Computed values

IrO2 (space group P42/mnm)
functional: v2-sregTM
electronic density of states near the Fermi level (within about 0.2 eV): 0.486 states/eV per atom

MnCo (space group Cmmm)
functional: PBEsol
remark: not the ground state; doubtful
electronic density of states near the Fermi level (within about 0.2 eV): 1.029 states/eV per atom
spin polarization P close to the Fermi level: 2.02 %
GH: 138.8 GPa
E_VRH: 332.2 GPa
maximum local spin moment: 1.982 μ_B
ν (Hill average): 0.197

Mn2Ir (space group C2/m)
functional: PBEsol
electronic density of states near the Fermi level (within about 0.2 eV): 0.989 states/eV per atom

Ti2Cu3 (space group Cmcm), shear strain of +1.5% between the [001] and [100] directions
functional: PBEsol
electronic density of states near the Fermi level (within about 0.2 eV): 0.730 states/eV per atom
spin polarization P close to the Fermi level: -8.92 %
maximum local spin moment: 0.291 μ_B
strain energy per atom: 0.687 meV per atom
τ: 1.083 GPa

LaIr2SnSi (space group I4mm)
functional: PBEsol
electronic density of states near the Fermi level (within about 0.2 eV): 0.366 states/eV per atom
GH: 81.49 GPa
E_VRH: 204.3 GPa
single-crystal elastic constant C11: 249.2 GPa
single-crystal elastic constant C12: 114.1 GPa
single-crystal elastic constant C13: 88.95 GPa

Bi5CN4 (space group I4/m)
functional: r2SCAN-L
remark: doubtful: it relaxed to a cell whose proportions differ from the given one's by over 8%
electronic density of states near the Fermi level (within about 0.2 eV): 0.131 states/eV per atom

Pd5Ag (space group C2/m), (001)-plane biaxial strain: +2%
functional: r2SCAN-L
electronic density of states near the Fermi level (within about 0.2 eV): 1.710 states/eV per atom

V2Se (space group P4/nmm), +2.4% strain along [001], no Poisson relaxation
functional: r2SCAN+D3(BJ)
electronic density of states near the Fermi level (within about 0.2 eV): 0.780 states/eV per atom
strain energy per atom: 2.237 meV per atom
uniaxial tensile stress (negative in compression): 1.690 GPa

PdNi3 (space group C2/m), spin-restricted
functional: PBEsol+SOC
remark: doubtful: the average over energy may be far from the value at the Fermi level itself, and can even change the other way
electronic density of states near the Fermi level (within about 0.2 eV): 2.908 states/eV per atom

Ag3Bi2 (space group C2/m), at the lattice parameters of Ag3In2
functional: PBEsol
electronic density of states near the Fermi level (within about 0.2 eV): 0.380 states/eV per atom

trizinc diantimonide (Zn3Sb2) (space group C2/m)
functional: r2SCAN-L
electronic density of states near the Fermi level (within about 0.2 eV): 0.032 states/eV per atom

Ta5TiGa2C2 (space group Amm2)
functional: r2SCAN
electronic density of states near the Fermi level (within about 0.2 eV): 0.405 states/eV per atom
GH: 111.0 GPa
E_VRH: 285.4 GPa
ν (Hill average): 0.286
longitudinal sound velocity vl (polycrystalline): 5.373 km/s
polycrystalline transverse sound velocity: 2.943 km/s

CoFePtNi (space group P4mm)
functional: LDA
electronic density of states near the Fermi level (within about 0.2 eV): 1.085 states/eV per atom
⟨vF⟩: 2.185 10⁵ m/s
spin polarization P close to the Fermi level: -68.66 %
maximum local spin moment: 2.790 μ_B

HfZrIr2Co2In2 (space group P-4m2)
functional: PBEsol
electronic density of states near the Fermi level (within about 0.2 eV): 0.370 states/eV per atom
spin polarization P close to the Fermi level: 68.52 %
GH: 71.48 GPa
E_VRH: 190.5 GPa
single-crystal elastic constant C11: 303.9 GPa
single-crystal elastic constant C12: 106.0 GPa

Fe2Ni (space group Immm), ε_biax = +2% in the (010) plane, all other strains zero
functional: BEEF-vdW
electronic density of states near the Fermi level (within about 0.2 eV): 0.806 states/eV per atom
⟨vF⟩: 3.188 10⁵ m/s
spin polarization P close to the Fermi level: -63.87 %
maximum local spin moment: 2.629 μ_B

OsRuFe2P4 (space group Pm)
functional: TM
electronic density of states near the Fermi level (within about 0.2 eV): 0.362 states/eV per atom
spin polarization P close to the Fermi level: -49.92 %
maximum local spin moment: 0.302 μ_B

CuAlOSe (space group P4/nmm)
functional: HSE03
electronic density of states near the Fermi level (within about 0.2 eV): 0.139 states/eV per atom

HfRu3Si4 (space group Pm)
functional: LDA
electronic density of states near the Fermi level (within about 0.2 eV): 0.289 states/eV per atom

Nb6Sn2As (space group P-62m), at the lattice parameters of Hf6Sn2As
functional: r2SCAN+SOC
electronic density of states near the Fermi level (within about 0.2 eV): 0.820 states/eV per atom

TaSn2S2Se4 (space group Cm)
functional: HSE06+D3(BJ)
electronic density of states near the Fermi level (within about 0.2 eV): 0.172 states/eV per atom

HfFe4Co (space group F-43m)
functional: PBEsol
electronic density of states near the Fermi level (within about 0.2 eV): 1.334 states/eV per atom
spin polarization P close to the Fermi level: -42.78 %
GH: 89.77 GPa
E_VRH: 231.6 GPa
single-crystal elastic constant C11: 281.4 GPa
single-crystal elastic constant C12: 135.2 GPa

TiNb2Ru4Al (space group R-3m), (0001)-plane biaxial strain: +2%
functional: r2SCAN
electronic density of states near the Fermi level (within about 0.2 eV): 0.458 states/eV per atom
strain energy per atom: 14.68 meV per atom
average in-plane normal stress (+ tensile, − compressive): 7.633 GPa

Ru3Ir2Co5 (space group P3m1)
functional: v2-sregTM
electronic density of states near the Fermi level (within about 0.2 eV): 1.008 states/eV per atom
spin polarization P close to the Fermi level: -10.85 %
maximum local spin moment: 1.801 μ_B

TiPt7 (space group I4/mmm), ε_biax = +1% in the (001) plane, all other strains zero
functional: BEEF-vdW
electronic density of states near the Fermi level (within about 0.2 eV): 0.979 states/eV per atom
strain energy per atom: 4.370 meV per atom
average in-plane normal stress (+ tensile, − compressive): 4.415 GPa